Calculations on Cr$_{5}$Rh$_{6}$Ir (Immm) with r2SCAN yield a formation energy from the elements of -0.17 eV atom⁻¹.

With r2SCAN, we obtain for Zr$_{3}$Ta$_{3}$N (Fd$\bar{3}$m) a mean atomic volume of 18.0 A^3/atom.

With r2SCAN, we obtain for VMn$_{2}$Zn (P4/mmm) a perceptual lightness L* of 76, a redness (a*) of 0.00, a CIELAB b* (+ yellow, − blue) of -2 and a CIE 1976 a,b chroma of 2.

Calculations on C$_{16}$H$_{18}$CdN$_{12}$O$_{2}$S$_{2}$ (P$\bar{1}$) with r2SCAN+rVV10 yield a V$_{zz}$(S) of 21.3 ×10²¹ V/m², an EFG asymmetry parameter η at the S site of 0.06, a modulus of the sulfur nuclear quadrupole coupling e²Qq/h of 35.8 MHz and a S NQR frequency ν$_{NQR}$ (highest line) of 17.9 MHz.

With r2SCAN, we obtain for Ni$_{5}$PdTe$_{8}$ (F$\bar{4}$3m) an average Bader charge of Ni of 0.10 e, an average Bader charge of Pd of -0.27 e and an average Bader charge of Te of -0.03 e.

With r2SCAN + spin-orbit coupling, we obtain for NbCoRuAl (F$\bar{4}$3m) a m$_{orb}$(Co) for M ∥ c of 0.044 μB, a m$_{orb}$(Ru) for M ∥ c of 0.004 μB, an orbital moment μ$_{L}$ of Co for spins parallel to the a axis of 0.041 μB and an orbital moment μ$_{L}$ of Ru for spins parallel to the a axis of 0.004 μB.

With r2SCAN, we obtain for Zr2RhGe2 (C2/m) a formation energy from the elements of -0.92 eV atom⁻¹.

With r2SCAN, we obtain for Y$_{4}$PtSn$_{8}$ (Pmm2) a mean atomic volume of 25.6 A^3/atom.

With r2SCAN, we obtain for LiBiZnO4 (Imma) a ΔE$_{hull}$ of 33 meV/atom, a cohesive energy of 3.78 eV atom⁻¹, a density ρ of 6.66 g cm⁻³ and a formation energy per atom including spin-orbit coupling of -1.329 eV atom⁻¹.

Calculations on LaMoN3 (P4mm) with r2SCAN yield a nearest-neighbour Mo–N distance of 1.76 angstrom and a nearest-neighbour La–N distance of 2.50 angstrom.

With r2SCAN, we obtain for ditantalum carbide (Ta$_{2}$C) (Pbcn) a R at λ = 450 nm of 47 %, a R at λ = 550 nm of 49 %, a R at λ = 633 nm of 51 % and a R at λ = 650 nm of 51 %.

Calculations on ordered Sr$_{0.75}$Ca$_{0.25}$Si$_{2}$ (R32) with r2SCAN yield a modulus of elasticity in shear of 32.6 GPa, an elastic modulus (E) of 83.8 GPa, a ν of 0.28, a density ρ of 3.20 g cm⁻³, a bulk modulus under hydrostatic loading of 64.9 GPa and an elastic anisotropy index Aᵁ of 1.2.